Calculated properties

[r²SCAN+rVV10] clean amorphous InGaZnO₄ surface, Mg atom (in C5H5Mg; bonded to 3 C, and to 3 O of the surface) of reacted MgCp2 (split into C5H5Mg (on O and Zn) and C5H5 (on In)), coverage 0.86 per nm² (remark: one small patch, and a learned potential made the glass; other products may be lower): shortest Mg–C bond length = 2.32 Å, Mg-C bond length (max) = 2.52 Å, shortest Mg(adsorbate)–O(surface) bond length = 1.95 Å, d_max(Mg–O_surf) = 2.11 Å, height h above the top non-H atom of the adsorbate-free slab = -0.5 Å